First-principles data

r²SCAN ΔSCF run on a-InGaO (In:Ga = 3:1), nearest metal to an H on metal at an O vacancy holding one H (charge +1) (remark: not checked against measurements; a learned potential made the glass; without the cell's charged background, about 0.2 eV higher per unit of positive charge) finished: site-averaged Ga 2p CLS (7 Ga sites, site BE minus mean Ga BE in the defect-free film) = 0.24 eV, Ga 2p binding energy minus its mean value in the defect-free film (minimum over 7 Ga sites) = -0.10 eV, E_b(Ga 2p, highest of 7 Ga sites) − E_b(Ga 2p, defect-free film mean) = 0.48 eV
HSE06 ΔSCF on r²SCAN geometries run on InGaZnO4 (amorphous, low density, 4.75 g/cm³), Ga atom (neighbours O at 1.81, 1.85 and 1.87 Å; H at 1.62 Å; nearest metal Zn at 2.71 Å; 1.62 Å from the defect) at an O vacancy holding two H (charge +2; as one H on metal and a hydroxyl; the missing O was bonded to 2 In and 1 Ga; nearest metals Ga at 1.7 Å, In at 2.0 Å, In at 2.3 Å, In at 3.6 Å and Zn at 4.6 Å) (remark: not checked against measurements; a learned potential made the glass; without the cell's charged background, about 0.2 eV higher per unit of positive charge) finished: ΔBE(Ga 2p) relative to the Ga mean in the defect-free film = 0.10 eV
r²SCAN ΔSCF run on amorphous In-Ga-Zn oxide (In:Ga:Zn = 5:1:3), Ga atom (neighbours O at 1.82, 1.83 and 1.89 Å; H at 1.72 Å; nearest metal Ga at 3.03 Å; 1.72 Å from the defect) at an O vacancy holding one H (charge +1; as H on metal; the missing O was bonded to 1 Ga and 2 Zn; nearest metals Ga at 1.9 Å, Zn at 2.0 Å, Zn at 2.3 Å, In at 3.0 Å and Ga at 3.4 Å) (remark: not checked against measurements; a learned potential made the glass; without the cell's charged background, about 0.2 eV higher per unit of positive charge) finished: ΔBE(Ga 2p) relative to the Ga mean in the defect-free film = 0.69 eV
PBEsol ΔSCF on r²SCAN geometries run on beta-gallium(III) oxide in C2/m, no. 12, substitutional As on the Ga site (As_Ga), charge +2, on the Ga site with 4 O at 1.84 to 1.87 Å, atom: Ga with 4 O at 1.82 to 1.93 Å, 3.1 Å from the defect (remark: such values missed their lab check, which had only other elements) finished: gallium 2p core-electron binding energy minus its value at the same site in the defect-free lattice = 0.97 eV, Ga 2p core-level binding energy shift relative to the average over Ga sites in the perfect crystal = 1.04 eV
LAK ΔSCF on r²SCAN geometries run on a-GaZnO (Ga:Zn = 2:1), Ga atom (neighbours O at 1.82, 1.84, 1.89 and 1.91 Å; nearest metal Ga at 3.24 Å; 2.31 Å from the defect) at interstitial H (charge +1; as a hydroxyl; nearest metals Ga at 2.2 Å, Ga at 2.3 Å, Ga at 2.6 Å, Ga at 2.8 Å and Ga at 3.4 Å) (remark: not checked against measurements; a learned potential made the glass; without the cell's charged background, about 0.2 eV higher per unit of positive charge) finished: ΔBE(Ga 2p) relative to the Ga mean in the defect-free film = 0.07 eV
HSE06 ΔSCF on r²SCAN geometries run on a-InGaO (In:Ga = 1:2), Ga atom (with a share of the trapped electrons; neighbours O at 1.89, 1.90 and 1.95 Å; nearest metal In at 2.62 Å; 3.42 Å from the defect) at interstitial H (charge -1; as a hydroxyl; nearest metals Ga at 2.3 Å, Ga at 2.6 Å, Ga at 2.7 Å, In at 2.8 Å and Ga at 3.1 Å) (remark: not checked against measurements; a learned potential made the glass; metals trap two of the electrons, and in HSE06 such forms are almost never as stable as charge +1; includes a lasting rearrangement of the glass; without the cell's charged background, about 0.2 eV higher per unit of positive charge) finished: ΔBE(Ga 2p) relative to the Ga mean in the defect-free film = -0.66 eV
r²SCAN ΔSCF run on gallium(III) nitride, substitutional Al on the Ga site (Al_Ga), charge 0, atom: Ga with 4 N at 1.95 Å, 3.2 Å from the defect (remark: such values missed their lab check, which had only other elements) finished: Ga 2p core-level binding energy shift from the defect-free crystal = 0.02 eV, initial-state Ga 2p binding-energy shift with respect to the pristine crystal = 0.02 eV, final-state term of the Ga 2p CLS (referenced to the defect-free bulk) = 0.00 eV
HSE06 ΔSCF on r²SCAN geometries run on amorphous InGaZnO_x (In/Ga/Zn molar ratio 1/3/6), Ga atom (with a share of the trapped electrons; neighbours O at 1.85, 1.90 and 1.91 Å; nearest metal Ga at 2.37 Å; 4.1 Å from the defect) at an O vacancy holding one H (charge -1; as H on metal; the missing O was bonded to 1 Ga and 3 Zn; nearest metals Ga at 1.8 Å, Zn at 1.9 Å, Zn at 2.2 Å, Zn at 2.6 Å and Zn at 3.3 Å) (remark: not checked against measurements; a learned potential made the glass; metals trap two of the electrons, and in HSE06 such forms are almost never as stable as charge +1; without the cell's charged background, about 0.2 eV higher per unit of positive charge) finished: ΔBE(Ga 2p) relative to the Ga mean in the defect-free film = -0.33 eV
r²SCAN ΔSCF run on amorphous InGaZnO_x (In/Ga/Zn molar ratio 2/2/1), Ga atom (neighbours O at 1.88, 1.89, 1.95, 2.01 and 2.08 Å; nearest metal Zn at 2.80 Å), defect-free, quenched sample 6 (remark: not checked against measurements; a learned potential made the glass) finished: ΔBE(Ga 2p) relative to the Ga mean in the defect-free film = -0.11 eV
HSE06 ΔSCF on r²SCAN geometries run on a-GaZnO (Ga:Zn = 1:2), Ga atom (with a share of the trapped electrons; neighbours O at 1.81, 1.93 and 1.93 Å; nearest metal Ga at 2.52 Å; 1.5 Å from the defect) at an O vacancy (charge 0; the missing O was bonded to 2 Ga and 1 Zn; nearest metals Ga at 1.5 Å, Ga at 1.6 Å, Zn at 2.0 Å, Zn at 2.7 Å and Zn at 3.6 Å) (remark: not checked against measurements; a learned potential made the glass) finished: ΔBE(Ga 2p) relative to the Ga mean in the defect-free film = -0.11 eV
r²SCAN ΔSCF run on a-GaZnO (Ga:Zn = 5:1), Ga atom (with a share of the trapped electrons; neighbours O at 1.85, 1.88 and 1.91 Å; nearest metal Ga at 2.48 Å; 3.45 Å from the defect) at interstitial H (charge -1; as a hydroxyl; nearest metals Ga at 2.6 Å, Zn at 2.7 Å, Ga at 3.1 Å, Ga at 3.2 Å and Ga at 3.3 Å) (remark: not checked against measurements; a learned potential made the glass; metals trap two of the electrons, and in HSE06 such forms are almost never as stable as charge +1; includes a lasting rearrangement of the glass; without the cell's charged background, about 0.2 eV higher per unit of positive charge) finished: ΔBE(Ga 2p) relative to the Ga mean in the defect-free film = -0.52 eV
PBEsol ΔSCF on HSE06 geometries run on amorphous InGaZn4O7 capped with amorphous Al2O3, Ga atom (bonded to 5 O at 1.79 to 2.21 Å; 1.0 Å into the amorphous InGaZn4O7 from the interface) in a stack (remark: atoms' shifts narrowly missed their lab check; one small model of the interface) finished: ΔE_B(Ga 2p) referenced to the average line position inside the a-InGaZn4O7 layer = -0.14 eV, Ga 2p binding-energy shift in the initial-state approximation, referenced to the mean line inside the amorphous InGaZn4O7 layer = -0.31 eV, electronic relaxation contribution to the Ga 2p BE shift from the average over interior gallium atoms of the amorphous InGaZn4O7 = 0.17 eV
HSE06 ΔSCF on r²SCAN geometries run on amorphous InGaZnO_x (In/Ga/Zn molar ratio 4/1/1), Ga atom (neighbours O at 1.85, 1.86, 1.93 and 2.24 Å; H at 1.69 Å; nearest metal In at 3.08 Å; 1.69 Å from the defect) at an O vacancy holding one H (charge +1; as H on metal; the missing O was bonded to 2 In and 2 Ga; nearest metals Ga at 1.8 Å, Ga at 2.0 Å, In at 2.3 Å, In at 2.4 Å and Ga at 3.4 Å) (remark: not checked against measurements; a learned potential made the glass; without the cell's charged background, about 0.2 eV higher per unit of positive charge) finished: ΔBE(Ga 2p) relative to the Ga mean in the defect-free film = 0.55 eV
HSE06 ΔSCF on r²SCAN geometries run on amorphous InGaZnO_x (In/Ga/Zn molar ratio 1/3/2), Ga atom (with a share of the trapped electrons; neighbours O at 1.84, 1.85 and 1.87 Å; nearest metal In at 2.70 Å; 1.59 Å from the defect) at an O vacancy (charge 0; the missing O was bonded to 2 In and 1 Ga; nearest metals Ga at 1.6 Å, In at 1.7 Å, In at 2.2 Å, Zn at 2.7 Å and Ga at 2.7 Å) (remark: not checked against measurements; a learned potential made the glass) finished: ΔBE(Ga 2p) relative to the Ga mean in the defect-free film = -0.61 eV
HSE06 ΔSCF on r²SCAN geometries run on amorphous InGaZnO_x (In/Ga/Zn molar ratio 2/3/1), Ga atom (neighbours O at 1.87, 1.89, 1.92 and 2.00 Å; H at 1.68 Å; nearest metal Ga at 2.94 Å; 1.68 Å from the defect) at an O vacancy holding two H (charge +2; as one H on metal and a hydroxyl; the missing O was bonded to 1 In and 2 Ga; nearest metals Ga at 2.0 Å, In at 2.0 Å, Ga at 2.5 Å, Zn at 3.5 Å and Ga at 3.5 Å) (remark: not checked against measurements; a learned potential made the glass; without the cell's charged background, about 0.2 eV higher per unit of positive charge) finished: ΔBE(Ga 2p) relative to the Ga mean in the defect-free film = -0.17 eV
HSE06 ΔSCF on r²SCAN geometries run on zinc-blende GaAs in F-43m, interstitial N, charge +1, atom: Ga with 1 N at 1.87 Å and 2 As at 2.35 to 2.36 Å, 1.9 Å from the defect (remark: such values missed their lab check, which had only other elements; one k-point can split like atoms by about 0.3 eV) finished: Ga 2p core-level binding energy shift from the defect-free crystal = 0.59 eV